Calculated properties

## Li8Pt [I4/mmm]
PET-OMAD-S (machine-learned potential) results
cell volume per atom: 16.7 Å3/atom